First-principles data

Experimentally, AgAsSe2 (phase not stated) has a formation enthalpy of -54.4 kJ/mol (298 K, EMF). At the DFT (PBE) level, AgAsSe$_2$ (#166) shows a formation energy per atom of -0.08 eV atom⁻¹.
According to DFT (PBEsol), MnFe2Ni5 (C222) has a formation energy per atom of -0.01 eV atom⁻¹.
At the DFT (r2SCAN) level, HfZrGe$_2$O$_8$ (#21) (remark: doubtful: it includes the strain energy of another functional's geometry) shows a formation energy per atom of -2.73 eV atom⁻¹.
At the SevenNet-0 (machine-learned potential) level, InYAl$_2$N$_4$ (#111) shows a formation energy per atom of -0.94 eV atom⁻¹.
According to PBE+U, Zn$_2$CrP$_2$O$_9$ (#5) has a formation energy per atom of -2.29 eV atom⁻¹.
At the SevenNet-l3i5+D3(BJ) (machine-learned potential) level, Be2ScN2Cl (P-6m2) shows a formation energy per atom of -1.26 eV atom⁻¹.
At the DFT (PBEsol) level, Sr$_3$HfTi$_2$O$_9$ (#65) shows a formation energy per atom of -3.34 eV atom⁻¹.
Experimentally, SnS (Pnma) has a formation enthalpy of -100 kJ/mol (298 K). At the DFT (LDA) level, TlI-type tin monosulfide shows a formation energy per atom of -0.56 eV atom⁻¹.
At the DFT (PBEsol) level, SiGa (P63mc) shows a formation energy per atom of 0.30 eV atom⁻¹.
According to DFT (PBEsol), InAl$_3$P$_2$Sb$_2$ (#160) (remark: doubtful: it includes the strain energy of another functional's geometry) has a formation energy per atom of -0.22 eV atom⁻¹.
When SiC (P63mc) is measured, the formation enthalpy is -66.6 kJ/mol (4H). At the r2SCAN+D3(BJ) level, 4H-silicon carbide (#186) shows a formation energy per atom of -0.38 eV atom⁻¹.
At the DFT (PBE) level, VGeSi (F222) (remark: doubtful: it includes the strain energy of another functional's geometry) shows a formation energy per atom of -0.25 eV atom⁻¹.